Calculated properties

formula  system  functional  remark  net Pt atom uptake per ALD cycle at 400 °C [atoms/nm²]
three-pulse Pt(CH3)2(cod) then O2 then CH3OH thermal ALD route to Pt on Pt(111)  doses: 10 Pa for 2 s then 100 Pa for 10 s then 100 Pa for 10 s, with 5 s purges, cod: 1,5-cyclooctadiene  a mean-field microkinetic model on r2SCAN+rVV10//rev-vdW-DF2 (worse than guessing on published processes)  this model missed its lab check; depends on steps whose barriers are unknown; the precursor already loosens a ligand as it lands; the model has no sink for the precursor's carbon, so any that stays limits growth; self-limited growth  2.8